According to r2SCAN + T-matrix and Boltzmann transport, Nb on C's site in 3C-SiC [F-43m] (charge +1, Nb relaxed off the site, no free-carrier scattering, 1e20 defects/cm³) (remark: this method missed its lab check on dopants that give free carriers; the defect's scattering is probably a little low; may not be converged in the phonon mesh) has a lattice thermal conductivity at 200 K of 220 W/(m K), a lattice thermal conductivity at 400 K of 135 W/(m K) and a lattice thermal conductivity at 600 K of 101 W/(m K).